Q: What does r2SCAN+U give for Mg₄VO₅ (space group C2/m, monoclinic) (temperature: 300) (remark: without scattering by spins)?
A: The mean lattice thermal conductivity with one isotope of each element at 300 K by the Boltzmann equation in r2SCAN+U is 30.30 W/(m K), the lattice thermal conductivity along a at 300 K by the Boltzmann equation in r2SCAN+U is 27.56 W/(m K) and the lattice thermal conductivity along c at 300 K by the Boltzmann equation in r2SCAN+U is 25.73 W/(m K).